4H-SiC, substitutional lanthanum on the carbon site (La_C), 4H, C(h) site, q = -1, La off-site after relaxation
functional: PBEsol (partly with r2SCAN force constants) + T-matrix
remark: not checked against measurements; the defect's scattering is probably a little low; a charged defect's resonance can depend on the cell's size; from a small supercell, whose images affect the defect strongly
ν_res, lowest resonant scattering frequency of phonons, sharp or broad, from phase shifts: 3.1 THz

ZB GaAs, substitutional zirconium on the gallium site (Zr_Ga), zero net charge, N↑ − N↓ = 1
functional: HSE06 (partly with r2SCAN force constants) + T-matrix
remark: not checked against measurements; leaves out scattering by the defect's spin or reorientation; from a small supercell, whose images affect the defect strongly
ν_res, lowest resonant scattering frequency of phonons, sharp or broad, from phase shifts: 1.7 THz